Computed values

According to PBEsol, orthorhombic LiY2O3H [Immm, no. 71] has a direction-averaged hole mass m_h (harmonic mean) of 0.760 m₀, a G_H of 108.7 GPa, a Young's modulus (Voigt–Reuss–Hill average) of 264.6 GPa, a Poisson's ratio (Hill) of 0.217 and a longitudinal sound speed in the polycrystalline material of 7.409 km s⁻¹.

At the r²SCAN level, trigonal TiGe3C4 [P3m1, no. 156] shows a direction-averaged hole mass m_h (harmonic mean) of 0.498 m₀.

According to HSE06, Sr2YSbO6 [C2/m] (remark: doubtful) has a direction-averaged hole mass m_h (harmonic mean) of 2.128 m₀.

According to r²SCAN, trigonal Hf2CN4 [P-3m1, no. 164] has a direction-averaged hole mass m_h (harmonic mean) of 1.410 m₀.

At the r²SCAN+D3(BJ) level, AlGaTa2O8 [Cm] (remark: doubtful) shows a direction-averaged hole mass m_h (harmonic mean) of 2.868 m₀.

According to PBEsol, rhombohedral YIrH6 [R-3m, no. 166] has a direction-averaged hole mass m_h (harmonic mean) of 0.268 m₀, a G_H of 51.93 GPa, a Young's modulus (Voigt–Reuss–Hill average) of 130.1 GPa, a stiffness matrix element C11 of 177.7 GPa and a stiffness matrix element C12 of 46.65 GPa.

At the MVS level, SnGe3Se2STe [Pm] shows a direction-averaged hole mass m_h (harmonic mean) of 0.664 m₀.

At the r²SCAN+D4 level, triclinic HHgCl3 [P-1, no. 2] shows a direction-averaged hole mass m_h (harmonic mean) of 1.781 m₀.

At the BLYP level, Ba2La2NaAgS6 [Amm2] shows a direction-averaged hole mass m_h (harmonic mean) of 0.818 m₀.

According to PBEsol, Na3TaSe3S [Cm] has a direction-averaged hole mass m_h (harmonic mean) of 1.817 m₀, a G_H of 4.18 GPa, a Young's modulus (Voigt–Reuss–Hill average) of 11.73 GPa, a maximum zone-centre vibrational frequency of the computational cell of 411.4 cm^-1, a mixing enthalpy with respect to I-42m Na3TaS4 and I-42m Na3TaSe4 of -0.491 meV per atom and a Poisson's ratio (Hill) of 0.405.

According to optPBE-vdW, Cs2Na2Mg4SbAs3 [I4mm] has a direction-averaged hole mass m_h (harmonic mean) of 0.553 m₀ and a mixing enthalpy with respect to P4mm CsNaMg2Sb2 and P4mm CsNaMg2As2 of -5.205 meV per atom.

At the AM05 level, Cd2SnSSe2 [P3m1] shows a direction-averaged hole mass m_h (harmonic mean) of 0.561 m₀.

According to LDA, tetragonal Mg4Zn3O7 [I4/mmm, no. 139] has a direction-averaged hole mass m_h (harmonic mean) of 0.840 m₀.

According to AM05, monoclinic Sr2Sn4Te5S [C2/m, no. 12] has a direction-averaged hole mass m_h (harmonic mean) of 0.102 m₀.

According to PBEsol, orthorhombic B3NP2 [Imm2, no. 44] has a direction-averaged hole mass m_h (harmonic mean) of 0.283 m₀, a G_H of 189.8 GPa, a Young's modulus (Voigt–Reuss–Hill average) of 436.3 GPa, a Poisson's ratio (Hill) of 0.149 and a theoretical Vickers hardness (H_v, empirical model) of 28.65 GPa.

According to r²SCAN, rhombohedral In7P5As2 [R3m, no. 160] has a direction-averaged hole mass m_h (harmonic mean) of 0.153 m₀.

According to PBEsol, Mg2Pb3S5 [R-3m] (remark: doubtful: the gap is so narrow that the bands may be inverted) has a direction-averaged hole mass m_h (harmonic mean) of 0.238 m₀.

At the r²SCAN+D4 level, orthorhombic LiSb3O4F2 [Amm2, no. 38] (remark: doubtful) shows a direction-averaged hole mass m_h (harmonic mean) of 2.195 m₀.

At the PBEsol level, Ag3SiF7 [Cm] (remark: doubtful) shows a direction-averaged hole mass m_h (harmonic mean) of 3.004 m₀.

At the GFN1-xTB (tight binding) level, BeAg2I4 [I-42m] shows a direction-averaged hole mass m_h (harmonic mean) of 0.831 m₀, a G_H of 6.74 GPa, a Young's modulus (Voigt–Reuss–Hill average) of 17.71 GPa, a stiffness matrix element C11 of 18.95 GPa, a stiffness matrix element C12 of 11.37 GPa and a stiffness matrix element C13 of 14.81 GPa.

At the PBEsol level, orthorhombic K2MgBrClI2 [Immm, no. 71] shows a direction-averaged hole mass m_h (harmonic mean) of 1.064 m₀, a G_H of 8.45 GPa, a Young's modulus (Voigt–Reuss–Hill average) of 21.92 GPa, a maximum zone-centre vibrational frequency of the computational cell of 280.1 cm^-1, a Poisson's ratio (Hill) of 0.298 and a longitudinal sound speed in the polycrystalline material of 2.941 km s⁻¹.

According to LDA, cubic Cs2RuZnC6N6 [Fm-3m, no. 225] has a direction-averaged hole mass m_h (harmonic mean) of 2.086 m₀.

According to PBEsol, trigonal MgSnS2 [P3m1, no. 156] has a direction-averaged hole mass m_h (harmonic mean) of 0.743 m₀, a G_H of 16.61 GPa, a Young's modulus (Voigt–Reuss–Hill average) of 44.96 GPa, a stiffness matrix element C11 of 79.71 GPa and a stiffness matrix element C12 of 36.83 GPa.

According to SCAN+rVV10, rhombohedral CsMg2Cd2P3 [R-3m, no. 166] has a direction-averaged hole mass m_h (harmonic mean) of 0.189 m₀.

According to TM, rhombohedral SrSc2HfO6 [R-3, no. 148] (remark: doubtful) has a direction-averaged hole mass m_h (harmonic mean) of 1.113 m₀.

According to PBEsol, rhombohedral CaCd2Zn2Se5 [R3m, no. 160] has a direction-averaged hole mass m_h (harmonic mean) of 0.288 m₀.

At the HLE16 level, tetragonal Li3GaI4 [I4/mmm, no. 139] shows a direction-averaged hole mass m_h (harmonic mean) of 0.353 m₀.

At the r²SCAN+D3(BJ)-ATM level, Ag2TeI4 [I4/m] shows a direction-averaged hole mass m_h (harmonic mean) of 1.224 m₀.

At the r²SCAN+D3(BJ) level, Y2ScAg3O6 [C2/m] (remark: doubtful) shows a direction-averaged hole mass m_h (harmonic mean) of 0.811 m₀.

At the SCAN+rVV10 level, trigonal CaZn3SSe3 [P3m1, no. 156] (remark: doubtful: the cell isn't fully relaxed) shows a direction-averaged hole mass m_h (harmonic mean) of 0.610 m₀.

According to r²SCAN, orthorhombic CsCuS [Cmcm, no. 63] (remark: doubtful) has a direction-averaged hole mass m_h (harmonic mean) of 1.584 m₀.

According to HSE06, trigonal CsZnScF6 [P312, no. 149] (remark: doubtful) has a direction-averaged hole mass m_h (harmonic mean) of 4.116 m₀.